compound, case, method, remark, "log10 of the reactive sticking coefficient at 300 °C, neglecting site blocking by the layer"
the reaction MoO2(acac)2* → MoO2(acac)* + acac* on Mo(110) precovered with 4.6 H per nm², "1.75 nm² cell, acac: acetylacetonate", harmonic transition-state theory on rev-vdW-DF2, "this method missed its lab check on clean surfaces' barriers; the barrier may be too high, as the path starts above the reactants' lowest state; only an estimate, as no saddle converged; may be too fast, as any rise to the separated fragments isn't counted; further bonds break past the saddle", 0.0
O3(ads) → O2(ads) + O(ads) on Ru(10-15) at an O precoverage of 8.9 nm⁻², A = 1.35 nm², harmonic transition-state theory on RPBE//rev-vdW-DF2, "the layer rearranges into a higher form than its reference, and a lower one may exist; the search may have missed a lower arrangement of the layer; the barrier may be far too high, as the top wasn't joined to the reactant; any barrier to entering the layer is left out; no saddle, as the path falls straight to the products", 0.0
surface reaction CH3CH2OH_ads → CH3CH2O_ads + H_ads on Ir(111) with 7.8 × 10¹⁴ cm⁻² of preadsorbed CO, A = 1.03 nm², harmonic transition-state theory on rev-vdW-DF2, "this method missed its lab check on clean surfaces' barriers; the layer rearranges into a higher form than its reference, and a lower one may exist; any barrier to entering the layer is left out", -5.2